* Zr4V3CrGe4 (C2/m): DFT (PBEsol) (remark: doubtful: the cell and its end members may not have kept one structure) alloy formation enthalpy from the I4/mmm parent compounds ZrVGe and ZrCrGe -13.05 meV/atom